crystal  space group  method  volumetric mass density [g/cm3]  formation energy with respect to competing phases [meV atom⁻¹]  cohesive energy Ec [eV atom⁻¹]  N(EF) [per eV per atom]
Co2Ga3 intermetallic  P-3m1, #164  DFT-r2SCAN  8.07  33  3.74  0.62